Simulation summary

Q: What does HSE06 hybrid DFT give for As2BaCaMnO2Zn2 [No. 107] (remark: doubtful: the k-mesh, or the interpolation on it, may be too coarse)?
A: The maximum spin magnetic moment on a single atom is 4.435 μB.

Q: What does HSE06+D3(BJ) give for C20H12N4NiS8 [No. 2]?
A: The maximum spin magnetic moment on a single atom is 0.286 μB.